When trigonal As3Lu7Se6 in P-31m, no. 162 is calculated with DFT-r2SCAN, the average volume per atom is 25 A^3/atom. When the tetragonal PdY2(001) surface in I4/mmm, no. 139 is calculated with DFT-r2SCAN, the surface energy is 0.9 J/m^2. We ran r²SCAN with independent particles and HSE06's gap on Sn2GeO6 in P42/mnm (gap: HSE06, wavelength: 589, thickness: 500) and found that its spread in the absorption edge across light polarizations is 0.88 eV, its α at λ = 589 nm is 0.00 per μm, its theoretical maximum solar cell efficiency for a film 500 nm thick is 0.5 %, its high-frequency dielectric constant ε_∞ in the independent-particle approximation is 3.76 and its Abbe's number is 34.4. When the (10-10) surface of ScHfN2 in P63/mmc is calculated with RPBE, the hydrogen adsorption energy calculated with the RPBE functional is -0.71 eV, the sulfur adsorption energy calculated with the RPBE functional is -2.46 eV and the difference in energy of adsorption (H minus S) at the GGA-RPBE level is 1.75 eV. When tetragonal AlW3 in P4/mmm, no. 123 is calculated with DFT-r2SCAN, the crystal density is 15.41 g/cm^3, the energy above the lowest-energy combination of other phases is 214 meV per atom, the E_coh per atom is 6.74 eV/atom and the density of states at the Fermi level is 0.74 per eV per atom. When orthorhombic GeNi3P2Sr3 in Cmc2_1, no. 36 is calculated with DFT-r2SCAN, the magnetization M is 0.0 Bohr magnetons per atom. We ran DFT-r2SCAN on the tetragonal CoSi2TcTh(103) surface in I-4m2, no. 119 (no spin) and found that its surface energy is 1.7 J/m^2. We ran DFT-r2SCAN on trigonal CoFe5HfSc2 in P-3m1, no. 164 and found that its magnetization M is 1.1 Bohr magnetons per atom. We ran DFT-r2SCAN on the L1₁-ordered CuPt(02-21) surface and found that its surface energy is 1.9 J/m^2. When the tetragonal B2Co2La(103) surface in I4/mmm, no. 139 (no spin) is calculated with r²SCAN+rVV10, the surface energy is 2.2 J/m^2. We ran r²SCAN+D4 on YCuTe2 in P-3m1 and found that its magnetization M is 0.0 Bohr magnetons per atom. When monoclinic NbO4Sc in C2/m, no. 12 is calculated with DFT-PBEsol, the formation enthalpy is -3.1 eV/atom.